Calculated properties

Within PBE0-D3(BJ) on a saddle from the learned potential OrbMol-v2, MoI<sub>4</sub> + CH<sub>3</sub> → MoI<sub>3</sub> + CH<sub>3</sub>I (abstraction, gas phase) (remark: not checked against measurements; DFT didn't confirm this saddle) is found to have a transition-state electronic energy relative to the separated reactants (quartet path) of 9.9 kJ/mol.